Computed values

Crystal  Symmetry  Theory  Remark  Result
CsMn₄Cl₉  I4₁/a, tetragonal  r²SCAN+U+rVV10  -  effective mass of conduction electrons within the a–b plane 10 m_0; electron effective mass along c 19 m_0
Y3NiIr  C2/m  DFT (r2SCAN)  -  reflectivity (450 nm) 51 %; reflectivity (550 nm) 53 %; reflectivity (633 nm) 53 %; reflectivity (650 nm) 53 %
Ru₂NbIn  P4/mmm, tetragonal  DFT (r2SCAN)  -  E_f -0.33 eV atom⁻¹
LaAu4Ga  Cmcm  DFT (r2SCAN)  -  imaginary part of the dielectric constant due to interband transitions at 3 eV 7.9; imaginary part of the dielectric constant due to interband transitions at 5 eV 7.8
Tl₃Ce₂NdS₆  C2/m, monoclinic  r²SCAN+rVV10  4f levels left out  calculated direct band gap 0.83 eV
CeGa6  P4/nbm  DFT (r2SCAN)  -  average interband ε₂ between 800 and 2500 nm 45
VNiGa2  P4/mmm  DFT (r2SCAN)  -  calculated VBM–CBM gap 0.00 eV
TlGeCl₃  P2₁/m, monoclinic  hybrid DFT (HSE06)  -  calculated direct band gap 4.00 eV; calculated band gap including spin-orbit coupling 3.87 eV; calculated spin-orbit-corrected direct band-gap energy 3.90 eV
Bi₅Ga₃Cl₁₂  R3̄c, rhombohedral  r²SCAN+rVV10  -  average Bi Bader charge 0.48 e; average Ga Bader charge 1.65 e; average Cl Bader charge -0.61 e
SrCa₃Ti₄O₁₂  Pm, monoclinic  DFT (r2SCAN)  -  effective mass of holes at an angle of 4° to [101] 2.1 m_0; mh* (∥ b) 2.7 m_0; effective mass of holes at an angle of 4° to [101̄] 18 m_0
Li₈Fe₄O₁₁  P1, triclinic  r²SCAN+U shifted to the HSE06 gap  -  calculated energy difference ΔE (absorption onset minus band gap) 0.03 eV; photon energy hν at the 10 per micron onset of direct absorption 3.26 eV; direct absorption coefficient at 589 nm 0.00 per μm; ideal PCE at 0.5 μm absorber thickness (direct transitions only) 17.6 %
Ca₂Zn₂P₃  C2/m, monoclinic  GW (G0W0@r²SCAN)  -  calculated direct band gap 1.24 eV; spectral weight of the quasiparticle peak at the VBM 0.76; quasiparticle renormalization factor Z at the CBM 0.78; calculated band gap including spin-orbit coupling 1.18 eV; calculated spin-orbit-corrected direct band-gap energy 1.24 eV
CaY₂Cu₂  P4/mbm, tetragonal  DFT (r2SCAN)  -  E_f -0.09 eV atom⁻¹
Rb₂ReF₇  C2/c, monoclinic  hybrid DFT (HSE06)  -  calculated VBM–CBM gap 3.65 eV
ZrTi₆Mo₂  P3̄m1, trigonal  DFT (r2SCAN)  -  E_f 0.02 eV atom⁻¹
Ca2TeSe  R-3m  r²SCAN+SOC  -  Eg (r2SCAN+SOC) 1.66 eV